Computed values

RPA, on RPBE's structures gives the (112) facet of tetragonal ThPd2Ge2 (space group I4/mmm, no. 139) (sites: 2) an E_ads^RPA(CO) of -0.67 eV.
RPA, on RPBE's structures predicts that the (0001) facet of rhombohedral Ni3Ga2Si3 (space group R-3m, no. 166) (sites: 2) has an E_ads^RPA(CO) of -0.30 eV.
RPA, on RPBE's structures gives the (111) facet of cubic PtAlSi (space group F-43m, no. 216) (sites: 2) an E_ads^RPA(CO) of -0.51 eV.
RPA, on RPBE's structures predicts that the (001) facet of tetragonal PaPd6Pb (space group P4/mmm, no. 123) has an E_ads^RPA(CO) of -1.24 eV.